Simulation summary

r2SCAN with spin–orbit coupling run on Ba₃BO₃As (P6₃/mmc) finished: carrier concentration n = p in the undoped material at 900 K = 4.7e+15 cm^-3
r2SCAN run on MgSiB₂O₆ (R3̄) finished: rms atomic displacement of magnesium per Cartesian direction at 298 K = 0.069 angstrom, rms atomic displacement of silicon per Cartesian direction at 298 K = 0.052 angstrom, rms atomic displacement of boron per Cartesian direction at 298 K = 0.060 angstrom, rms atomic displacement of oxygen per Cartesian direction at 298 K = 0.062 angstrom
HSE06 with spin–orbit coupling run on KTlO (C2/m), electrons finished: highest power factor normalised by the relaxation time at 300 K = 5.3 ×10¹⁰ W/(m K² s), highest power factor normalised by the relaxation time at 600 K = 14 ×10¹⁰ W/(m K² s), highest power factor normalised by the relaxation time at 900 K = 24 ×10¹⁰ W/(m K² s)
r2SCAN run on hafnium titanium oxide (Hf₇TiO₁₆) (P1) (remark: signs depend on the cell's orientation) finished: piezoelectric constant e31 = 0.25 C/m², piezoelectric constant e32 = -0.05 C/m², piezoelectric constant e33 = 0.07 C/m², piezoelectric constant e34 = 0.77 C/m², piezoelectric constant e35 = -0.22 C/m², piezoelectric constant e36 = -0.09 C/m²